In2GaTe3(100) slab (#12), 6.4 Å film; r2SCAN meta-GGA; surface energy 0.35 J/m²
TiRhPdCu (Pmmm), Zr substituting for Ti, 1 in 8; r²SCAN+SOC (remark: doubtful: it includes the strain energy of another functional's geometry); substitution energy -0.21 eV
CoPt2Ni, slab model of the (100) surface, about 9 Å thick ({110} on the underlying tetragonal axes), with Pd for the outermost Pt; HISS; theoretical band gap 0.00 eV
Ni2AuSn4 (R-3m), (11-20) surface, 4.2 Å film; HSEsol (remark: doubtful); density of states within about 0.2 eV of the Fermi level 0.347 states/eV per atom
LN-type zinc metatitanate, copper on the zinc site, 1 in 8; HSE06 hybrid DFT (remark: doubtful: it includes the strain energy of another functional's geometry); substitution energy 1.90 eV
Ti3Ir4In (#123), germanium on the indium site, 1 in 4; HSE06 hybrid DFT; substitution energy -0.33 eV
Ta3Nb4Mn(110) slab (#123), 9.1 Å film; GGA-PBEsol; work function 4.61 eV
ordered Hf0.75Zr0.25S1.75Se0.25 (#156), iodine on the sulfur site (site 1 of 7), 1 in 28; PET-OMat-S+D3(BJ) (machine-learned potential); substitution energy 0.45 eV